| Compound | Symmetry | Functional | Remark | Result |
|---|---|---|---|---|
| Li$_3$ClIBr | #9 | r2SCAN+SOC | doubtful | harmonic average of the effective mass of holes over crystal directions 2.109 m0 |
| SrPdO3 | P6322 | SG4 | - | harmonic average of the effective mass of holes over crystal directions 2.518 m0; shear modulus (VRH average) 41.58 GPa; Hill Young's modulus E$_H$ 109.1 GPa; elastic stiffness constant C$_{11}$ 124.4 GPa; elastic stiffness constant C$_{12}$ 68.81 GPa |
| Y$_2$ZnGeO$_6$ | #148 | r2SCAN | doubtful | harmonic average of the effective mass of holes over crystal directions 1.614 m0 |
| MgAs2O6 | P-31m | AM05 | doubtful | harmonic average of the effective mass of holes over crystal directions 3.449 m0 |
| SrCdSn$_2$O$_6$ | #146 | vdW-DF2 | doubtful | harmonic average of the effective mass of holes over crystal directions 2.720 m0 |
| ordered AgAlSeTe$_{0.5}$S$_{0.5}$ | #1 | mBEEF | doubtful | harmonic average of the effective mass of holes over crystal directions 0.550 m0 |
| Rb$_2$CaThTe$_4$ | #10 | optB88-vdW | - | harmonic average of the effective mass of holes over crystal directions 0.550 m0 |
| ordered Cd$_{0.8}$Hg$_{0.2}$S$_{0.4}$Se$_{0.6}$ | #160 | r2SCAN | - | harmonic average of the effective mass of holes over crystal directions 0.203 m0 |
| ordered KNa$_{0.5}$Li$_{0.5}$Te$_{0.75}$Se$_{0.25}$ | #42 | r2SCAN+D4 | doubtful | harmonic average of the effective mass of holes over crystal directions 0.814 m0 |
| CaIn2PbI5Br | P1 | HSE06 | - | harmonic average of the effective mass of holes over crystal directions 3.065 m0; shear modulus (VRH average) 4.93 GPa; Hill Young's modulus E$_H$ 13.32 GPa; maximum zone-centre phonon frequency ω$_{max}$ of the modelled cell 166.1 cm^-1; alloy formation enthalpy from the R3 parent compounds CaIn$_2$PbBr$_6$ and CaIn$_2$PbI$_6$ 2.387 meV/atom; VRH Poisson's ratio 0.351 |
| HfSiC$_2$ | #160 | SCAN+rVV10 | doubtful | harmonic average of the effective mass of holes over crystal directions 1.069 m0 |
| In$_2$Al$_5$As$_6$P | #160 | LDA | - | harmonic average of the effective mass of holes over crystal directions 0.241 m0 |
| Ca$_4$P$_2$HI | #166 | r2SCAN+SOC | - | harmonic average of the effective mass of holes over crystal directions 1.057 m0 |
| InGaAlP3 | Cc | r2SCAN | - | harmonic average of the effective mass of holes over crystal directions 0.270 m0 |
| BaSbH | #160 | r2SCAN-L | - | harmonic average of the effective mass of holes over crystal directions 0.288 m0 |
| LaZnPO | #166 | LDA | - | harmonic average of the effective mass of holes over crystal directions 0.409 m0 |
| ordered MoOBr$_{3.5}$Cl$_{0.5}$ | #1 | r2SCAN+rVV10 | doubtful | harmonic average of the effective mass of holes over crystal directions 2.297 m0 |
| In$_4$Bi$_3$SbS$_4$ | #1 | r2SCAN+rVV10 | doubtful | harmonic average of the effective mass of holes over crystal directions 0.242 m0 |
| Fr$_2$K$_2$OBrCl | #107 | LDA | doubtful | harmonic average of the effective mass of holes over crystal directions 1.511 m0 |
| SrMgPCl | P3m1 | LDA (VWN) | - | harmonic average of the effective mass of holes over crystal directions 0.515 m0 |
| K$_2$PI$_5$ | #107 | PBEsol | - | harmonic average of the effective mass of holes over crystal directions 1.056 m0 |
| Sr$_2$TiGeO$_6$ | #225 | PBEsol | doubtful | harmonic average of the effective mass of holes over crystal directions 1.060 m0 |
| ordered K$_{0.5}$Na$_{0.5}$MgAs | #99 | WC | doubtful | harmonic average of the effective mass of holes over crystal directions 0.297 m0 |
| KLiMgTe$_2$ | #156 | PBEsol | - | harmonic average of the effective mass of holes over crystal directions 0.606 m0; shear modulus (VRH average) 13.43 GPa; Hill Young's modulus E$_H$ 33.81 GPa; elastic stiffness constant C$_{11}$ 45.14 GPa; elastic stiffness constant C$_{12}$ 17.86 GPa |